Calculated properties

pyridine adsorbed on amorphous SiO2 with 4.1 OH per nm², undissociated, 0.69 molecules/nm² | ωB97M-V//r2SCAN+rVV10 (remark: the same calculation in r2SCAN+rVV10 missed its lab check; one small patch, and a learned potential made the glass; the surface is metastable, as it has a lower form) | Ead (negative values indicate attraction to the surface): -1.12 eV